Computed values

With PET-OMAD-S (machine-learned potential), we obtain for monoclinic ordered Mg$_4$PdAg$_2$Sn$_{0.5}$Si$_{0.5}$ (C2/m) a compression modulus of 71 GPa. With PBEsol, we obtain for ScRu2P2 (I4/mmm) a compression modulus of 203 GPa. Calculations on rhombohedral Au$_3$Zn intermetallic (R$\bar{3}$m) with PET-MAD-S 1.6 (machine-learned potential) yield a compression modulus of 111 GPa. Calculations on hexagonal lanthanum zinc aluminum silicide (La$_3$ZnAl$_3$Si$_2$) (P$\bar{6}$2m) with PBEsol yield a compression modulus of 76 GPa. Calculations on rhombohedral AgCsF$_6$RbSc (R3) with PBEsol yield a compression modulus of 49 GPa. With PET-OMat-S (machine-learned potential), we obtain for Cu3HgCo4S8 (R-3m) a compression modulus of 92 GPa. Calculations on Cu3ScIn2O6 (C2/m) with PBEsol yield a compression modulus of 137 GPa. Calculations on monoclinic ordered AgInTe$_{0.5}$Se$_{1.5}$ (C2) with r²SCAN yield a compression modulus of 48 GPa. Calculations on monoclinic lanthanum nickel silicide (La$_3$Ni$_4$Si$_2$) (C2/m) with PBEsol yield a compression modulus of 87 GPa. Calculations on tetragonal titanium palladium antimonide (Ti$_5$PdSb$_2$) (I4/mcm) with SevenNet-l3i5 (machine-learned potential) yield a compression modulus of 115 GPa. Calculations on monoclinic AsS$_5$Sc$_6$ (C2/m) with PBEsol yield a compression modulus of 106 GPa. With PET-OMAD-S (machine-learned potential), we obtain for RuOsTe4 (P2/m) a compression modulus of 114 GPa. With r²SCAN, we obtain for spinel MgGa2O4 (Fd-3m) a compression modulus of 187 GPa. In the lab, it shows a bulk modulus of 192 GPa (spinel, single crystal, 298 K, calculated from measured stiffnesses). Calculations on Ca5MgS6 (C2/m) with MACE-MPA-0 (machine-learned potential) yield a compression modulus of 58 GPa. Calculations on tetragonal cesium osmium oxide (Cs$_2$OsO$_4$) (I$\bar{4}$2m) with PBEsol yield a compression modulus of 15 GPa. With EAM (force field), we obtain for monoclinic Ti$_4$Mo$_3$ intermetallic (Cm) a compression modulus of 156 GPa.